Calculated properties

1. Mg2ZnAs2 in P3m1, temperature: 300: Boltzmann equation in the hybrid HSE06 mean lattice thermal conductivity at 300 K by the Boltzmann equation in HSE06 1.73 W/(m K), lattice thermal conductivity in its worst direction at 300 K by the Boltzmann equation in HSE06 1.21 W/(m K), ratio of the best direction's lattice thermal conductivity to the worst's at 300 K by the Boltzmann equation in HSE06 1.64, mean width of the phonons, as a share of their frequency, at 300 K by the Boltzmann equation in HSE06 4.34 %, share of the lattice thermal conductivity that is tunnelling between modes at 300 K by the Boltzmann equation in HSE06 12.87 %
2. chalcopyrite copper aluminium disulphide, temperature: 300: Boltzmann equation in the hybrid HSE06 mean lattice thermal conductivity at 300 K by the Boltzmann equation in HSE06 6.07 W/(m K), lattice thermal conductivity in its worst direction at 300 K by the Boltzmann equation in HSE06 6.02 W/(m K), ratio of the best direction's lattice thermal conductivity to the worst's at 300 K by the Boltzmann equation in HSE06 1.02, mean width of the phonons, as a share of their frequency, at 300 K by the Boltzmann equation in HSE06 2.58 %, share of the lattice thermal conductivity that is tunnelling between modes at 300 K by the Boltzmann equation in HSE06 2.22 %
3. Cu2Al2SeS3 in C2, temperature: 300: Boltzmann equation in the hybrid HSE06 mean lattice thermal conductivity at 300 K by the Boltzmann equation in HSE06 5.57 W/(m K), lattice thermal conductivity in its worst direction at 300 K by the Boltzmann equation in HSE06 5.26 W/(m K), ratio of the best direction's lattice thermal conductivity to the worst's at 300 K by the Boltzmann equation in HSE06 1.10, mean width of the phonons, as a share of their frequency, at 300 K by the Boltzmann equation in HSE06 2.62 %, share of the lattice thermal conductivity that is tunnelling between modes at 300 K by the Boltzmann equation in HSE06 2.10 %
4. SrSi6N8 in Imm2, temperature: 300: Boltzmann equation in the hybrid HSE06 mean lattice thermal conductivity at 300 K by the Boltzmann equation in HSE06 12.99 W/(m K), mean width of the phonons, as a share of their frequency, at 300 K by the Boltzmann equation in HSE06 0.99 %, share of the lattice thermal conductivity that is tunnelling between modes at 300 K by the Boltzmann equation in HSE06 2.83 %